Calculated properties

La2Cu3Al4Ge (P-4m2), on the lattice of La2Au3Al4Ge by hybrid DFT (HSE06) → density of states within about 0.2 eV of the Fermi level 0.335 states/eV per atom
PtAu4Cu3 (No. 47) by r²SCAN-L → density of states within about 0.2 eV of the Fermi level 0.318 states/eV per atom
GeSiC2 (R3m) by rev-vdW-DF2 → density of states within about 0.2 eV of the Fermi level 0.173 states/eV per atom
Au6Si (No. 166) by DFT (r2SCAN) → density of states within about 0.2 eV of the Fermi level 0.271 states/eV per atom
NbVBr6 (No. 225) by SCAN → density of states within about 0.2 eV of the Fermi level 0.551 states/eV per atom, spin polarisation near the Fermi level -99.88 %, largest spin moment on one atom 2.492 μB
W2Co3Ag3 (Amm2), at 2.5 GPa by DFT-PBEsol → density of states within about 0.2 eV of the Fermi level 1.004 states/eV per atom
LaPd3B (No. 221) by TASK → density of states within about 0.2 eV of the Fermi level 0.714 states/eV per atom
PtCu (Pm-3m) by GW (G₀W₀@PBEsol) → density of states within about 0.2 eV of the Fermi level 1.266 states/eV per atom, mean Fermi velocity 2.985 10⁵ m/s
PtBi2SnO6 (R3) by hybrid DFT (HSE06) → density of states within about 0.2 eV of the Fermi level 0.368 states/eV per atom
HfW2N (No. 129) by hybrid DFT (HSE06) → density of states within about 0.2 eV of the Fermi level 0.380 states/eV per atom
SiTa (No. 119) by DFT-PBEsol → density of states within about 0.2 eV of the Fermi level 0.505 states/eV per atom, mean Fermi velocity 6.364 10⁵ m/s
Co6Al (No. 148), at p = 3 GPa by DFT (r2SCAN) → density of states within about 0.2 eV of the Fermi level 0.967 states/eV per atom, spin polarisation near the Fermi level -69.97 %, largest spin moment on one atom 1.885 μB
NiPd2Sn4 (Cm), -4.5% biaxial strain in the (010) plane, other dimensions held by DFT (LDA) → density of states within about 0.2 eV of the Fermi level 0.356 states/eV per atom
SnCd3SSe3 (I4mm), on the lattice of SnGe3SSe3 by hybrid DFT (HSE06) → density of states within about 0.2 eV of the Fermi level 0.096 states/eV per atom
Ge2Hg2STe3 (P4/mmm), on the lattice of Ge2Sn2STe3 by DFT-PBEsol → density of states within about 0.2 eV of the Fermi level 0.297 states/eV per atom
Ca2RhAlO6 (No. 12) by DFT-PBEsol → density of states within about 0.2 eV of the Fermi level 0.579 states/eV per atom, spin polarisation near the Fermi level -9.73 %, largest spin moment on one atom 0.476 μB
YScTi4Co2 (No. 6), at p = 5 GPa by SOGGA11 (remark: doubtful: the average over energy may be far from the value at the Fermi level itself, and can even change the other way) → density of states within about 0.2 eV of the Fermi level 1.252 states/eV per atom
Zr2ScN (No. 194) by optB88-vdW → density of states within about 0.2 eV of the Fermi level 1.115 states/eV per atom
Pu2Co (P-62m), +3.6% biaxial strain in the (0001) plane, other dimensions held by DFT-PBEsol (remark: doubtful) → density of states within about 0.2 eV of the Fermi level 3.764 states/eV per atom, spin polarisation near the Fermi level 75.57 %, largest spin moment on one atom 4.928 μB, energy relative to the unstrained cell 25.70 meV/atom, mean in-plane stress, positive in tension 5.025 GPa
Zr4Cd (No. 12) by SOGGA → density of states within about 0.2 eV of the Fermi level 1.054 states/eV per atom
RhPt5 (No. 65) by DFT (LDA) → density of states within about 0.2 eV of the Fermi level 1.878 states/eV per atom
MnNiGa4 (No. 123), at the lattice parameters of MnNiSi4 by DFT (r2SCAN) → density of states within about 0.2 eV of the Fermi level 0.365 states/eV per atom, spin polarisation near the Fermi level -17.14 %, largest spin moment on one atom 2.306 μB
CoPtPd2Si4 (Pm) by r²SCAN+rVV10 → density of states within about 0.2 eV of the Fermi level 0.265 states/eV per atom
Y4O3 (No. 139) by WC → density of states within about 0.2 eV of the Fermi level 0.625 states/eV per atom
Li2RhO3 (No. 71), at the lattice parameters of Li2TaO3 by OFR2 → density of states within about 0.2 eV of the Fermi level 0.658 states/eV per atom
BaInTe2F (No. 123) by DFT-PBEsol → density of states within about 0.2 eV of the Fermi level 0.314 states/eV per atom, shear modulus (Hill average) 17.97 GPa, Young's modulus (Hill average) 47.76 GPa, elastic constant C11 92.07 GPa, elastic constant C12 25.10 GPa, elastic constant C13 23.40 GPa
B2 LaSb by rVV10 → density of states within about 0.2 eV of the Fermi level 0.791 states/eV per atom, mean Fermi velocity 3.145 10⁵ m/s
Nb6Al2C (No. 71), at the lattice parameters of V6Al2C by DFT (r2SCAN) → density of states within about 0.2 eV of the Fermi level 0.537 states/eV per atom
TaSn2S6 (C2/m) by DFT (r2SCAN) → density of states within about 0.2 eV of the Fermi level 0.179 states/eV per atom
Cu5Hg2Al (I4/mmm) by vdW-DF2 (remark: doubtful: it relaxed to a cell whose proportions differ from the given one's by over 8%) → density of states within about 0.2 eV of the Fermi level 0.265 states/eV per atom
YScAu2Si2 (No. 156), at p = 8 GPa by DFT-PBEsol → density of states within about 0.2 eV of the Fermi level 0.324 states/eV per atom
LaAgAuGa2 (No. 129) by PBEsol+SOC → density of states within about 0.2 eV of the Fermi level 0.578 states/eV per atom